DFT (r2SCAN) gives MoBeB [Pnma] a density of 6.80 g/cm^3, a cohesive energy of 5.60 eV per atom and a DOS(E_F) of 0.32 per eV per atom.

DFT (r2SCAN) gives Cu1 Fe2 K1 S4 [Pc] a net spin moment of 0.00 μ_B/atom.

DFT (r2SCAN) gives VCrNiGa [F-43m] a ΔE_f of -0.14 eV per atom.

DFT (r2SCAN) gives lanthanum aluminum germanide [I4₁md] a density of 5.60 g/cm^3, a cohesive energy of 4.60 eV per atom and a DOS(E_F) of 0.121 per eV per atom.